Simulation summary

[DFT-PBEsol] monoclinic WSrO4 [P2/c, #13], +3% strain along [001], no Poisson relaxation (remark: doubtful): effective mass of electrons = 4.32 m0
[DFT-PBEsol] MoPdTe4 [P21/c] (remark: without LO-TO splitting): top zone-centre optical mode = 218 cm-1